Tl2PbPuCl8 (P2/m)
functional: r2SCAN+rVV10
electron effective mass along an axis tilted 2 degrees from [101]: 18 mₑ

Eu3P3N7 (P2/c)
functional: DFT-r2SCAN
depth of the opposite-spin VBM below the overall VBM: 2.78 eV
fully spin-polarised energy range at the bottom of the conduction band: 0.62 eV

Ba3Ag2Zn4 (C2/m)
functional: DFT-r2SCAN
energy width ΔE of the hyperbolic window: 0.00 eV
mean ε2 over 800–2500 nm (interband only, no Drude term): 36

CaCu3Al2 (Cmmm)
functional: DFT-r2SCAN
density of states at the Fermi level: 0.37 per eV per atom

vanadium sesquioxide (P2_1/c)
functional: r2SCAN+U
electron DOS mass m_de: 13 mₑ
effective conduction band density of states (300 K): 1.2e+21 cm^-3
energy of the next same-spin conduction band above the lowest conduction band: 0.00 eV
effective mass (holes): 6.8 mₑ
m*_DOS,h: 9.8 mₑ
valence-band effective DOS at room temperature: 7.7e+20 cm^-3

TlRuH2Cl8 (P-1)
functional: r2SCAN+rVV10
hole effective mass along a direction 7° from [110]: 21 mₑ
hole effective mass along a direction 18° from [1−11]: 24 mₑ

LaMgNi2 (P6_3/mmc)
functional: DFT-r2SCAN
color coordinate L*: 80
CIELAB a*: 0.00
CIE 1976 b* coordinate: 5
CIELAB chroma C*: 5

Sr3TaAs4 (Pnma)
functional: r2SCAN+rVV10
formation energy from the elements: -1.1 eV atom⁻¹

CaPt2Ga2 (P4/nmm)
functional: DFT-r2SCAN
ε_1 at 633 nm: -13
imaginary part of the dielectric function at 633 nm: 17

La5AsS5 (C2/m)
functional: r2SCAN+rVV10
wavelength at the reflectance minimum: 410 nm
reflectivity at the bottom of the spectral dip: 18 %

Fe3Co4Ga (P4/mmm)
functional: DFT-r2SCAN
bare Drude plasma energy: 5.74 eV
unscreened plasma energy (minimum over polarisation directions): 5.62 eV
lowest-energy plasmon: 16.10 eV
−ε′/ε″ (633 nm): 0.11
absorptance averaged over the solar spectrum in the opaque limit: 39 %
luminous transmittance T_lum for a 10 nm thin film: 19 %

Sc8InS4 (I4/m)
functional: DFT-r2SCAN
color coordinate L*: 72
CIELAB a*: -1
CIE 1976 b* coordinate: 3
CIELAB chroma C*: 3